At the r2SCAN-D4//ωB97X-D3(BJ) level, gaseous TiMeF (name: fluoro(methyl)titanium) (remark: the singlet is spin-contaminated, so the true gap is probably about twice this) shows a ΔE_elec(singlet − triplet) of 0.39 eV.
At the ωB97M-V//ωB97X-D3(BJ) level, gaseous IrCl(PF3) (name: chloro(trifluorophosphine)iridium) (remark: the singlet is spin-contaminated, so the true gap may differ much) shows a ΔE_elec(singlet − triplet) of 0.28 eV.
At the B2GP-PLYP-D3(BJ)//ωB97X-D3(BJ) level, gaseous Sn(NH2)⁻ (triplet, anion of: amidotin) (remark: the singlet is spin-contaminated, so the true gap is probably about twice this) shows a ΔE_elec(singlet − triplet) of 0.18 eV.
According to PBE0-D3(BJ)//ωB97X-D3(BJ), gaseous NbMe3 (name: trimethylniobium) (remark: the singlet is spin-contaminated, so the true gap may differ much) has a ΔE_elec(singlet − triplet) of 0.22 eV.
According to ωB97M-V//ωB97X-D3(BJ), gaseous TaHF⁻ (triplet, anion of: fluorohydridotantalum) (remark: the singlet is spin-contaminated, so the true gap is probably about twice this) has a ΔE_elec(singlet − triplet) of 0.33 eV.
According to PBE0-D3(BJ)//ωB97X-D3(BJ), gaseous IrHCl⁻ (triplet, anion of: chlorohydridoiridium) (remark: the singlet is spin-contaminated, so the true gap is probably about twice this) has a ΔE_elec(singlet − triplet) of 0.38 eV.
At the ωB97M-V//ωB97X-D3(BJ) level, gaseous Nb(OEt)2⁺ (triplet, cation of: diethoxoniobium) (remark: the singlet is spin-contaminated, so the true gap is probably about twice this) shows a ΔE_elec(singlet − triplet) of 0.35 eV.
According to PBE0-D3(BJ)//ωB97X-D3(BJ), gaseous MoOBr3⁻ (triplet, anion of: tribromooxomolybdenum) (remark: the singlet is spin-contaminated, so the true gap is probably about twice this) has a ΔE_elec(singlet − triplet) of 0.27 eV.
At the ωB97M-V//ωB97X-D3(BJ) level, gaseous CrO2F⁻ (triplet, anion of: fluorodioxochromium) (remark: the singlet is spin-contaminated, so the true gap may differ much) shows a ΔE_elec(singlet − triplet) of 0.27 eV.
At the B2GP-PLYP-D3(BJ)//ωB97X-D3(BJ) level, gaseous B(CO)⁻ (triplet, anion of: carbonylboron) (remark: the singlet is spin-contaminated, so the true gap is probably about twice this) shows a ΔE_elec(singlet − triplet) of 0.22 eV.
At the r2SCAN-D4//ωB97X-D3(BJ) level, gaseous MoCl2I⁺ (triplet, cation of: dichloroiodomolybdenum) (remark: the singlet is spin-contaminated, so the true gap is probably about twice this) shows a ΔE_elec(singlet − triplet) of 0.22 eV.
According to ωB97M-V//ωB97X-D3(BJ), gaseous Nb(O)H2⁺ (triplet, rearranged, cation of: dihydridooxoniobium) (remark: a ground state's spin is unsure) has a ΔE_elec(singlet − triplet) of 0.05 eV.
At the B2GP-PLYP-D3(BJ)//ωB97X-D3(BJ) level, gaseous WHCl4⁻ (triplet, anion of: tetrachlorohydridotungsten) (remark: the singlet is spin-contaminated, so the true gap is probably about twice this) shows a ΔE_elec(singlet − triplet) of 0.34 eV.
At the r2SCAN-D4//ωB97X-D3(BJ) level, gaseous NbF3 (name: niobium trifluoride) (remark: the singlet is spin-contaminated, so the true gap may differ much; a ground state's spin is unsure) shows a ΔE_elec(singlet − triplet) of 0.11 eV.
According to ωB97M-V//ωB97X-D3(BJ), gaseous Ru(C2H4) (name: (ethylene)ruthenium) (remark: the singlet is spin-contaminated, so the true gap is probably about twice this) has a ΔE_elec(singlet − triplet) of 0.31 eV.
According to r2SCAN-D4//ωB97X-D3(BJ), gaseous RhCp(thf) (name: (cyclopentadienyl)(tetrahydrofuran)rhodium) (remark: the singlet is spin-contaminated, so the true gap is probably about twice this) has a ΔE_elec(singlet − triplet) of 0.25 eV.
At the B2GP-PLYP-D3(BJ)//ωB97X-D3(BJ) level, gaseous WO(OMe)⁻ (triplet, anion of: methoxooxotungsten) (remark: the singlet is spin-contaminated, so the true gap is probably about twice this; a ground state's spin is unsure) shows a ΔE_elec(singlet − triplet) of 0.27 eV.
According to PBE0-D3(BJ)//ωB97X-D3(BJ), gaseous CuF(OH)⁺ (triplet, cation of: fluoro(hydroxo)copper) (remark: the singlet is spin-contaminated, so the true gap is probably about twice this; a ground state's spin is unsure) has a ΔE_elec(singlet − triplet) of 0.05 eV.
According to ωB97M-V//ωB97X-D3(BJ), gaseous ZrF(NMe2) (name: (dimethylamido)fluorozirconium) (remark: the singlet is spin-contaminated, so the true gap may differ much; a ground state's spin is unsure) has a ΔE_elec(singlet − triplet) of -0.04 eV.
According to ωB97M-V//ωB97X-D3(BJ), gaseous B(vinyl)2⁻ (triplet, anion of: divinylboron) (remark: the singlet is spin-contaminated, so the true gap is probably about twice this) has a ΔE_elec(singlet − triplet) of 0.11 eV.
At the r2SCAN-D4//ωB97X-D3(BJ) level, gaseous ZrBr⁺ (triplet, cation of: zirconium monobromide) (remark: the singlet is spin-contaminated, so the true gap is probably about twice this) shows a ΔE_elec(singlet − triplet) of 0.21 eV.